First-principles data

1. N dangling bond (two Si back-bonds) carrying added H in the interface region of Si3N4 on polar GaN, 5.3 Å into the amorphous Si3N4 from interface 1, the Ga face, (0001), of GaN against Si3N4: DFT (r2SCAN) (remark: one site in one model; this method missed its lab check) equilibrium N-H bond length, charge state 0 1.024 Å, harmonic N-H stretch wavenumber, charge state 0 3314 cm^-1, anharmonically corrected N-H stretching frequency, q = 0 3105 cm^-1, harmonic ν̃(N–D) for defect charge 0 2421 cm^-1, N-D stretch frequency including anharmonicity, defect charge 0 2311 cm^-1